Calculated properties

gas-phase dissociation AlCl3(NMe3) → AlCl2(NMe3) + Cl by ωB97M-V//ωB97X-D3(BJ) (remark: not checked against measurements) => BDE at 0 K 5.53 eV
unsupported (100) nanosheet comprising 6 cationic layers of antipolar Pbca-HfO$_2$, planes indexed using lattice constants 10.0, 5.2, 5.0 Å, after adsorption of 1 H$_2$O on each face of the 26 Å² cell by r2SCAN+rVV10 (remark: not checked against measurements) => ΔE vs. bulk m-phase (P21/c) and free H$_2$O at 0 K 317.1 meV per cation, bulk energy of the parent phase with respect to monoclinic P21/c bulk 24.0 meV per cation
amorphous In-Ga-O with In:Ga = 3:1, Ga atom (with a share of the trapped electrons; neighbours O at 1.83, 1.91 and 1.93 Å; nearest metal In at 2.75 Å; 2.83 Å from the defect) at interstitial H (charge -1; as a hydroxyl; nearest metals In at 2.6 Å, Ga at 2.8 Å, Ga at 2.8 Å, In at 2.9 Å and Ga at 3.0 Å) by r2SCAN (remark: such values missed their lab check; a learned potential made the glass; it may ionize in a larger cell; metals trap two of the electrons, and in HSE06 such forms are almost never as stable as charge +1; the sign means little, as η is near 1) => quadrupole interaction constant C_Q of the ⁷¹Ga nucleus -14.5 MHz, electric field gradient asymmetry parameter 0.87
SiGe (F-43m) with Bi replacing 3.12% of the Ge atoms (7.3×10²⁰ cm⁻³), chemically ordered alloy, periodic neutral impurities, r2SCAN lattice of the undoped host, spin-orbit coupling neglected by TASK on r2SCAN geometries (remark: the same calculation in HSE06 missed its lab check; the mass is rough, as the band is strongly mixed) => optical m* for n-type carriers 0.345 m0, unscreened plasma energy ħω_p 1.71 eV
Ni substituting for Si at the asymmetric 104° grain boundary (2 -3 5)/(-1 0 -1) in MnP-type NiSi, lowest arrangement found, 3.16 antisite atoms per nm² by LAK + Landauer transport (remark: the same calculation in r2SCAN missed its lab check on pure metals' clean boundaries; a lower structure may exist; may not be converged) => specific resistance 1.85 fΩ m², mean electron reflection probability for incidence from the (2 $\bar{3}$ 5) grain 50.7 %, mean electron reflection probability for incidence from the ($\bar{1}$ 0 $\bar{1}$) grain 54.1 %, G/A (Landauer) 0.2830 ×10¹⁵ S/m²
formation of CH$_2$NCH* and H* from CH$_2$NCH$_2$* on the Mo/N-terminated β-Mo$_2$N(001) slab by r2SCAN+rVV10//rev-vdW-DF2 (remark: not checked against measurements; the program warned about an electronic state) => ΔE of reaction with adsorbates at infinite separation -0.12 eV
Al$_3$Ti (space group I4/mmm), $\mathrm{Zr_{Ti}}$ center by r2SCAN => q$_{Bader}$(Zr) 0.76 e, magnetic moment on the Zr atom 0.0 Bohr magnetons, relaxation volume 7.5 Å³, d$_{min}$(Zr-Al) 2.76 Å
a-InGaZnO$_4$ at a low density of 5.24 g/cm³, Ga atom (bonded to 4 O at 1.82 to 1.88 Å) (the higher in coupling of 2 such), no defects, quench #5 by HSE06 on r2SCAN geometries (remark: such values missed their lab check; a learned potential made the glass) => quadrupole interaction constant C_Q of the ⁷¹Ga nucleus 14.0 MHz
the gas-phase dissociative electron attachment e⁻ + ZnCl(OSiH3) → ZnCl⁻ + SiH3O by ωB97M-V//ωB97X-D3(BJ) (remark: not checked against measurements) => reaction threshold energy from thermochemistry at 0 K 2.19 eV
Zn$_{12}$Sc (space group I4/mmm), at the r2SCAN equilibrium geometry by PBEsol => ρλ along the a axis at constant λ 19.4 ×10⁻¹⁶ Ω m², c-axis ρ₀λ figure of merit in the constant-mean-free-path approximation 11.0 ×10⁻¹⁶ Ω m², resistivity-mean free path product ρλ in the constant-λ approximation (from the orientationally averaged conductivity) 15.5 ×10⁻¹⁶ Ω m²
gas-phase oxidative-addition pathway from Ni(PF$_3$)$_3$ + NH$_3$ to NiH(NH$_2$)(PF$_3$)$_3$ by ωB97M-V//ωB97X-D3(BJ) (remark: this method missed its lab check on transition metals' reaction enthalpies; a species has a lower, rearranged form; a species is a high-lying triplet, not what would really form) => ΔH$_{rxn}$ at 298 K 185.9 kJ/mol, molar Gibbs energy change on reaction at 100 °C and a pressure of 1 bar 232.2 kJ/mol, molar Gibbs energy change on reaction at 200 °C and a pressure of 1 bar 244.8 kJ/mol, molar Gibbs energy change on reaction at 300 °C and a pressure of 1 bar 257.1 kJ/mol, molar Gibbs energy change on reaction at 400 °C and a pressure of 1 bar 269.2 kJ/mol
clean Ru(0001) surface, trichloro(cyclopentadienyl)hafnium adsorbed on a full inhibitor layer of acetylacetone (enol) (bound by Hacac → C5H7O2* + ½ H2; 2.5 per nm²), slab cell with a surface area of 1.57 nm² by transition-state theory on r2SCAN+rVV10 (remark: not checked against measurements; with estimated vibrations) => molecular desorption activation energy from the local Arrhenius slope at 250 °C 0.65 eV, log10(ν$_{des}$ / s⁻¹) for desorption of the intact molecule at 250 °C 17.8, log10 of the first-order rate constant for molecular desorption in s⁻¹ at 150 °C 10.0, log10 of the first-order rate constant for molecular desorption in s⁻¹ at 250 °C 11.5, log10 of the first-order rate constant for molecular desorption in s⁻¹ at 350 °C 12.5
elementary step MoOI$_3$* + * → MoOI$_2$* + I* on Mo$_3$Si(110) with Si termination by optB88-vdW//rev-vdW-DF2 (remark: this method puts whole depositions too far uphill) => ΔE of reaction with adsorbates at infinite separation -0.24 eV
third intermediate in the aqueous cleavage of the Si-O bond of SiF3-OSiH3 (a cluster model of SiO2) by F⁻ with NH4⁺, 3 further explicit waters, etchant at 1 mol/L, its parts already together, associative path; at this point: adduct by B3LYP-D4/C-PCM => Si-O bond distance (bond to the leaving group) 1.952 Å
2×1-reconstructed Si(100) slab with both atoms of every dimer singly H-terminated, O atom (in CO2; bonded to C) of reacted CO2 (inserted into a surface Si-Si bond), adsorbed at an areal density of 0.85/nm² by r2SCAN on r2SCAN+rVV10 geometries (remark: other products may be lower; less sure, as electrons probably drifted into a level that the hole pulls down) => QTAIM charge of O in the presence of the core hole, including the hole's charge -0.67 e, ΔN$_{Bader}$ of the adsorbate (core-hole state minus ground state, overestimates charge transfer) 0.46
(101) surface of α-cristobalite SiO$_2$ with 4.9 Q³ silanols/nm², band of the antisymmetric Hf-Cl stretch of Cl bonded to Hf (the lower in wavenumber of 2 such; one mode per cell) at the reacting site after the step Hf-O-H* + HfCl4 → Hf-O-HfCl3* + HCl (earlier: HfCl4 binds at O-H and loses Cl as HCl, then H2O replaces the grafted group's Cl with OH, releasing HCl (three times)), A$_{cell}$ = 1.6 nm² by r2SCAN+rVV10 (remark: the product may have lower forms; less sure, as it couples to atoms that were held) => proportion of the band due to the named motion 74 %
CoW$_2$B$_2$ (space group Immm), structure optimized with r2SCAN, axes chosen so that c > b > a by PBEsol => ballistic-limit conductance per cross-sectional area, current crossing the (001) plane 0.553 ×10¹⁵ S/m², ballistic-limit conductance per cross-sectional area, current crossing the (100) plane 0.713 ×10¹⁵ S/m², ballistic-limit conductance per cross-sectional area, current crossing the (010) plane 0.800 ×10¹⁵ S/m², ballistic-limit conductance per cross-sectional area, current crossing the (110) plane 0.733 ×10¹⁵ S/m², ballistic-limit conductance per cross-sectional area, current crossing the (101) plane 0.690 ×10¹⁵ S/m², ballistic-limit conductance per cross-sectional area, current crossing the (011) plane 0.740 ×10¹⁵ S/m²
interstitial O$_2$ molecule in 1:2:1 amorphous In-Ga-Zn oxide (ratio In:Ga:Zn), site by a void, relaxed structure for q = 0: triplet O$_2$, zero metal coordination on each O by DD-PBE0 (remark: a learned potential made the glass; not checked against measurements, and a related check on crystals missed; one site in one model; includes a lasting rearrangement of the glass) => correlation energy U -0.18 eV
beta-Si3N4 (space group P63/m), O on N's site next to interstitial O, charge 0, spin 1/2, on the N site with 3 Si at a mean 1.73 Å, about Cs symmetry, nucleus: O with 2 Si at 1.65 Å, part of the defect, 4.56 Å from the atom with the most spin by r2SCAN on HSE06 geometries (remark: in a test radical the isotropic part was over 25% off the all-electron value) => isotropic hyperfine parameter a for ¹⁷O -0.05 MHz, A$_{dip}$(¹⁷O) (A∥ = A$_{iso}$ + 2A_dip) -0.13 MHz
amorphous In-Ga oxide (In:Ga = 1:1), O atom (bonded to 1 In and 2 Ga; 2.69 Å from the defect) at an O vacancy holding one H (charge -1; as H on metal; the missing O was bonded to 3 In and 1 Ga; nearest metals Ga at 1.7 Å, In at 1.8 Å, In at 2.5 Å, Ga at 3.6 Å and Ga at 3.7 Å) by HSE06 on r2SCAN geometries (remark: such values missed their lab check; a learned potential made the glass; metals trap two of the electrons, and in HSE06 such forms are almost never as stable as charge +1) => ¹⁷O quadrupolar coupling constant C_Q 4.13 MHz
the gas-phase dissociation CF4 → CF3 + F by B2GP-PLYP-D3(BJ)//ωB97X-D3(BJ) (remark: not checked against measurements) => BDE at 0 K 5.43 eV
(001) facet of SnF$_4$, reaction Sn* + 4 F* + SiCl4(g) → Sn vacancy + SnF3Cl(g) + SiFCl3(g) at a top Sn atom (originally bonded to 6 F), A = 1.65 nm² per surface cell by rev-vdW-DF2//r2SCAN+rVV10 (remark: r2SCAN+rVV10 missed its lab check on which materials etch) => overall reaction energy per removed atom 2.38 eV
Ag (space group Fm$\bar{3}$m), B interstitial at the (111) intrinsic stacking fault, relative to the most stable bulk site by RPBE on rescaled r2SCAN geometries (VASP) (remark: not checked against measurements) => site energy at 0.0 Å from the fault center with 6 Ag neighbors -0.098 eV
amorphous TiO$_2$ with 4.1 OH per 100 Å² of surface, reaction [C6H5N]H* + Ru(EtCp)2 → [C6H5N]Ru(EtCp)* + EtCpH (Ru(EtCp)2 = bis(ethylcyclopentadienyl)ruthenium) at a full inhibitor layer of aniline (bound by aniline + OH* → C6H6N* + H2O; 2.7 per nm²), less one molecule per cell,, slab cell with a surface area of 1.46 nm² by HSE06-D3(BJ)//r2SCAN+rVV10 (remark: not checked against measurements; an unconfirmed saddle; one patch of a glass that a learned potential made) => TS energy relative to separated reactants 1.40 eV, activation barrier relative to the adsorbed state 2.69 eV